DFT results

monoclinic Ta₂O₅ in Cm, +1.5% shear strain between [001] and [010] by DFT-LDA → electron band mass 2.50 m0
orthorhombic CdMg₃N₂I₂ in Cmm2 by GGA-PBEsol → electron band mass 0.26 m0
rhombohedral Al₃Ga₂P₅ in R3m by DFT-LDA → electron band mass 0.34 m0
Hf3ZrS5Se3 in Cm, +1% biaxial strain in the (100) plane, other dimensions held by r2SCAN+D3(BJ) → electron band mass 0.62 m0
orthorhombic Na₂HOI in Pnma by GGA-PBEsol → electron band mass 0.39 m0
CsCu2I3 in Cmcm by GGA-PBEsol → electron band mass 0.25 m0
beta-NaFeO2-type MgSiN₂ by GLLB-SC → electron band mass 0.37 m0
SrCaTi2O6 in Imm2 by GGA-PBE → electron band mass 0.76 m0
tetragonal Al₂Sc₄GaN₇ in I4mm by GGA-PBE → electron band mass 0.24 m0
tetragonal Cd₂Mg₃O₅ in I4/mmm by LAK → electron band mass 0.28 m0
tetragonal Ti₃SrBa₂O₉ in P4mm, -2.4% biaxial strain in the (001) plane by r²SCAN → electron band mass 0.71 m0
tetragonal Ti₂HfSr₃O₉ in P4/mmm by r²SCAN → electron band mass 0.68 m0
monoclinic Sn₄SeS₃ in Pm by rev-vdW-DF2 → electron band mass 0.21 m0
rock-salt RbBr by r²SCAN → electron band mass 0.39 m0
6H-SiC in P63mc, +1.5% biaxial strain in the (0001) plane, other dimensions held by GFN1-xTB (tight binding) → electron band mass 0.62 m0 [experiment: unstrained SiC (6H, P63mc): electron mass 0.69 m_e]
orthorhombic ZnCdS₂ in Ima2, -3% biaxial strain in the (100) plane by r²SCAN → electron band mass 0.18 m0
triclinic SnMg₄GeSi₂N₈ in P1 by GGA-PBEsol → electron band mass 0.29 m0
rhombohedral CdMg₄S₅ in R3m, on the lattice of Mg4CdSe5 by PBE+D3(BJ) → electron band mass 0.23 m0
Mg2CrMoO8 in I-4m2 by r²SCAN (remark: doubtful) → electron band mass 2.64 m0
Ga2AlPAs2 in Cm by r²SCAN (remark: doubtful) → electron band mass 0.37 m0
Ca2HgGa2O6 in R-3m by GGA-PBEsol → electron band mass 0.22 m0
Al2SeS, sheet by r²SCAN → electron band mass 0.53 m0
trigonal W₂SSe₃ in P3m1, -1.5% uniaxial strain along [1-100] by PBE+D3(BJ) (remark: doubtful) → electron band mass 0.45 m0
SnGeSe₂, ultrathin sheet by PW91 (remark: doubtful: the k-points may have missed a band edge, or a crossing of bands) → electron band mass 1.11 m0